DFT results

r²SCAN with a full core hole gives an O atom (neighbours Zn at 1.91 Å (which has 3 O), Ga at 1.91 Å (3 O), Zn at 1.92 Å (4 O), Zn at 2.11 Å (4 O); 2.74 Å from the defect) at an O vacancy (charge 0; the missing O was bonded to 1 In, 1 Ga and 1 Zn; nearest metals In at 1.4 Å, Ga at 1.4 Å, Zn at 2.6 Å, Zn at 3.4 Å and Zn at 3.5 Å) in amorphous InGaZnO4 of low density (5.24 g/cm³) (remark: such values missed their lab check; a learned potential made the glass) an O K-edge XAS onset shift vs. the same atom in the defect-free structure of -0.44 eV and a centre-of-gravity shift of the O K-edge absorption spectrum with respect to the same atom in the defect-free cell of 0.09 eV.